Calculated properties

Crystal, Symmetry, System, Method, Result
GaAl2As3, I-4m2, -2% uniaxial strain along [001], r2SCAN meta-GGA, cell length a 4.040 Å; c lattice constant 16.67 Å; calculated density 4.254 g/cc; mean nearest-neighbor separation 2.450 Å; minimum first-shell distance around Ga 2.455 Å; distance from gallium to the furthest atom in its first coordination sphere 2.455 Å
GaAl4As5, I-4m2, -, HSEsol, calculated direct band gap 2.066 eV
MgPt2In, I4/mmm, -, r2SCAN-L, DOS near E_F (about ±0.2 eV) 0.292 states/eV per atom; avg. Fermi velocity v_F 8.874 10⁵ m/s
WAs2, C2/m, -0.5% biaxial strain in the (001) plane, r2SCAN meta-GGA, volume 17 Å3/atom